Computed values

orthorhombic Sc₃Sb₂Se (Immm, orthorhombic) by optB88-vdW => incompressibility 71 GPa
Ba2WInO6 (Fm-3m) by PBEsol => incompressibility 160 GPa
trigonal W₂MoSiC₄ (P3m1, trigonal), P3m1 order with 30% unlike pairs by PET-MAD-S 1.6 (machine-learned potential) => incompressibility 239 GPa
TaNb2MoC4 (P-1), P-1 order by PET-MAD-S 1.6 (machine-learned potential) => incompressibility 261 GPa
cubic PdSi (Pm3̄m, cubic) by HSE06 => incompressibility 166 GPa
tetragonal Rh₈Fe (I4/mmm, tetragonal) by SevenNet-l3i5 (machine-learned potential) => incompressibility 256 GPa
Mg2Hf2Ti (I4/mmm) by PET-OMat-S (machine-learned potential) => incompressibility 65 GPa
orthorhombic AgBiF₄ (Pmn2₁, orthorhombic) by PET-MAD-S 1.6 (machine-learned potential) => incompressibility 60 GPa
rhombohedral SrSc₂HfO₆ (R3̄, rhombohedral) by PBEsol => incompressibility 140 GPa
C10H10AuN2Se8 (P-1) by rVV10 => incompressibility 15 GPa
tetragonal Zr₅WZn₂ (I4/mmm, tetragonal), on the lattice of Ti5WZn2 by PBEsol => incompressibility 233 GPa
YAg5 (C2/m) by PBEsol (remark: doubtful: it relaxed to a cell whose proportions differ from the given one's by over 8%) => incompressibility 97 GPa
rhombohedral MgLa₂SiS₆ (R3̄, rhombohedral) by SevenNet-0 (machine-learned potential) => incompressibility 61 GPa
CoPd4In (Cmmm) by PET-OMat-S (machine-learned potential) => incompressibility 141 GPa
monoclinic Ag₂NiAu₉ (C2/m, monoclinic) by EAM (force field) => incompressibility 160 GPa
trigonal CoPd₃Sn₄ (P3̄m1, trigonal), on the lattice of CoCu3Sn4 by MACE-MPA-0 (machine-learned potential) => incompressibility 148 GPa
tetragonal SrCu₂SiS₄ (I4̄2m, tetragonal) by MACE-MPA-0 (machine-learned potential) (remark: doubtful: it relaxed to a cell whose proportions differ from the given one's by over 8%) => incompressibility 54 GPa
hexagonal SrLiP (P6₃/mmc, hexagonal) by optPBE-vdW => incompressibility 46 GPa
hexagonal BaZnSi (P6₃/mmc, hexagonal) by PBEsol => incompressibility 49 GPa
Sc5AsTe4 (Immm) by MACE-MPA-0 (machine-learned potential) => incompressibility 63 GPa
orthorhombic CoNi₅Si₆ (Pmm2, orthorhombic) by r²SCAN => incompressibility 188 GPa
CdCu4S5 (I-4) by MACE-MPA-0 (machine-learned potential) => incompressibility 70 GPa
Fe6Pd5Ni (Immm) by PBEsol => incompressibility 199 GPa
hexagonal Zr₂Te (P6₃/mmc, hexagonal), on the lattice of Ti2Te by PET-OMat-S (machine-learned potential) => incompressibility 192 GPa